Simulation summary

Within transition-state theory on optB88-vdW//r²SCAN+rVV10, the reaction O-H* + Ru(EtCp)2 → O-Ru(EtCp)* + EtCpH (Ru(EtCp)2 = bis(ethylcyclopentadienyl)ruthenium) at a full inhibitor layer of CF3COOH (bound by CF3COOH + OH* → C2O2F3* + H2O; 3.4 per nm²), less one molecule per cell, on a-SiO2 (4.1 OH/nm²) (surface cell area 1.45 nm², p = 10 Pa) (remark: not checked against measurements; an unconfirmed saddle; one patch of a glass that a learned potential made; the separated products may be too high; the slab has a lower form; with estimated vibrations) is found to have a log₁₀ of the net reaction rate per surface site (s⁻¹) at 150 °C, side reactions ignored of -20.1, a log₁₀ of the net reaction rate per surface site (s⁻¹) at 250 °C, side reactions ignored of -16.9 and a log₁₀ of the net reaction rate per surface site (s⁻¹) at 350 °C, side reactions ignored of -14.7.
Within transition-state theory on rev-vdW-DF2//r²SCAN+rVV10, the reaction N-H* + Mo(NMe2)4 → N-Mo(NMe2)3* + HNMe2 (Mo(NMe2)4 = tetrakis(dimethylamido)molybdenum) at a full inhibitor layer of acetylacetone (enol) (bound by Hacac + NH2* → C5H7O2* + NH3; 3.4 per nm²), less one molecule per cell, on a-Si3N4 slab terminated by NH2 (4.3 nm⁻²) and NH (4.3 nm⁻²) (surface cell area 1.16 nm², p = 10 Pa) (remark: not checked against measurements; its edge-sharing tetrahedra may be unusually reactive; its electronic state is in doubt; one patch of a glass that a learned potential made; the slab has a lower form; with estimated vibrations) is found to have a log₁₀ of the net reaction rate per surface site (s⁻¹) at 150 °C, side reactions ignored of -37.2, a log₁₀ of the net reaction rate per surface site (s⁻¹) at 250 °C, side reactions ignored of -30.7 and a log₁₀ of the net reaction rate per surface site (s⁻¹) at 350 °C, side reactions ignored of -26.2.
Within transition-state theory on rev-vdW-DF2//r²SCAN+rVV10, the reaction Ru(tmm)(CO)3 → C7H5O3Ru* + H* (by C-H scission; Ru(tmm)(CO)3 = tricarbonyl(trimethylenemethane)ruthenium) at a full inhibitor layer of methanethiol (bound by MeSH → CH3S* + ½ H2; 6.3 per nm²) on Ru (0001), bare (surface cell area 1.57 nm², p = 10 Pa) (remark: not checked against measurements; an unconfirmed saddle; assumes that the H is carried off; the inhibitors move aside, over an unknown barrier; with estimated vibrations) is found to have a log₁₀ of the net reaction rate per surface site (s⁻¹) at 150 °C, side reactions ignored of -23.9, a log₁₀ of the net reaction rate per surface site (s⁻¹) at 250 °C, side reactions ignored of -19.6 and a log₁₀ of the net reaction rate per surface site (s⁻¹) at 350 °C, side reactions ignored of -16.6.